Co substituting for Si at the coincidence interface of Si-terminated CoSi2(111) with Ta-terminated WC-type TaN(0001) (substituting for Si 2.4 Å from the interface plane, one antisite atom per 0.86 nm², matched at 7:12 surface cells, rotated by 10.9°, TaN strained by -2.2% and -2.2%) was studied in r2SCAN meta-GGA (remark: not checked against measurements; an idealized interface, with no sites tried inside the TaN), where its energy change on moving the solute from a substitutional site in bulk CoSi2 to the segregation site equals -0.04 eV.
sulfur substituted for cobalt at the Σ11 (113)[1-10] symmetrical tilt grain boundary in fluorite-structured CoSi2 (one solute per 0.94 nm² of boundary area) was studied in r2SCAN meta-GGA (remark: not checked against measurements; the solute relaxes over 1 Å off that site), where its segregation energy at the most stable site, relative to a substitutional site in bulk CoSi2 (negative = favorable segregation) equals -0.87 eV.
W substituting for Si at the coincidence interface of Si-terminated CoSi2(111) with β-Si3N4(0001) (one solute atom per 0.49 nm², matched at 4:1 surface cells, rotated by 0°, Si3N4 strained by -1.2% and -1.2%) was studied in DFT (PBEsol) (remark: not checked against measurements; an idealized interface, with no sites tried inside the Si3N4), where its segregation energy at the most stable site, relative to a substitutional site in bulk CoSi2 (negative = favorable segregation) equals -0.09 eV.
Within r2SCAN meta-GGA, Sb in place of Si at the coincidence phase boundary where Si-terminated CoSi2(111) meets Si-terminated 3C-SiC(111) (solute coverage 1 atom per 1.10 nm², 9:13 coincidence cell, 13.9° rotation, SiC strained 1.5% and 1.5%) (remark: not checked against measurements; an idealized interface, with no sites tried inside the SiC) is found to have a segregation energy at the most stable site, relative to a substitutional site in bulk CoSi2 (negative = favorable segregation) of -0.43 eV.
Within r2SCAN meta-GGA, Cl-for-Si substitution at the Ru(0001)/Si-terminated CoSi2(111) CSL interface (substituting on the most open Si site, one solute atom per 0.86 nm², matched at 7:13 surface cells, rotated by 5.2°, Ru strained by 2% and 2%) (remark: not checked against measurements; an idealized interface, with no sites tried inside the Ru) is found to have an energy change on moving the solute from a substitutional site in bulk CoSi2 to the segregation site of -0.37 eV.